low-density non-crystalline InGaZnO$_{4}$ (mass density 5.53 g/cm³), O vacancy (charge +1; the missing O was bonded to 1 Ga and 2 Zn; nearest metals Ga at 1.6 Å, Zn at 1.9 Å, Ga at 3.0 Å, Zn at 3.2 Å and Ga at 3.7 Å)
functional: r²SCAN
remark: not checked against measurements; a learned potential made the glass; this form is never the stable one in HSE06
standard deviation of the complete electron paramagnetic resonance line shape from hyperfine coupling to indium, gallium and hydrogen nuclei: 50.7 mT
square root of the second central moment of the full EPR spectrum due to In, Ga and H hyperfine interactions without the nucleus contributing most: 4.9 mT
unpaired-spin participation ratio relative to the cell size (about 170 atoms): 0.041